{"compound": "amorphous In-Ga-Zn oxide (In:Ga:Zn = 1:3:6)", "system": "O atom (neighbours Zn at 1.91 Å (which has 4 O), In at 2.09 Å (5 O), In at 2.10 Å (5 O); 1.72 Å from the defect) at an O vacancy (charge +2; the missing O was bonded to 3 In and 1 Zn; nearest metals Zn at 2.4 Å, In at 2.4 Å, In at 2.5 Å, In at 2.7 Å and In at 2.9 Å)", "method": "LAK on r2SCAN geometries", "remark": "such values missed their lab check; a learned potential made the glass; includes a lasting rearrangement of the glass", "quadrupole coupling C_Q of ¹⁷O [MHz]": 4.65, "field-gradient asymmetry η": 0.16}
{"compound": "amorphous InZnO_x (In/Zn = 5/1)", "system": "O atom (bonded to 3 In; 3.68 Å from the defect) at interstitial H (charge -1; as H on metal; nearest metals In at 1.9 Å, In at 1.9 Å, In at 2.3 Å, In at 3.0 Å and Zn at 3.6 Å)", "method": "HSE06 on r2SCAN geometries", "remark": "such values missed their lab check; a learned potential made the glass; usually not the lowest form at this charge", "quadrupole coupling C_Q of ¹⁷O [MHz]": 6.35}
{"compound": "amorphous-phase Ga2O3", "system": "O atom (bonded to 3 Ga at 1.82 to 2.02 Å), quenched sample no. 8, free of defects", "method": "HSE06 on r2SCAN geometries", "remark": "such values missed their lab check; a learned potential made the glass; the sign means little, as η is near 1", "quadrupole coupling C_Q of ¹⁷O [MHz]": 5.00}
{"compound": "amorphous Ga-Zn oxide (Ga:Zn = 1:1)", "system": "O atom (bonded to 2 Ga and 1 Zn; 3.59 Å from the defect) at an O vacancy (charge +2; the missing O was bonded to 1 Ga and 3 Zn; nearest metals Ga at 2.2 Å, Zn at 2.7 Å, Zn at 2.8 Å, Zn at 2.8 Å and Zn at 3.1 Å)", "method": "HSE06 on r2SCAN geometries", "remark": "such values missed their lab check; a learned potential made the glass; includes a lasting rearrangement of the glass", "quadrupole coupling C_Q of ¹⁷O [MHz]": 5.48}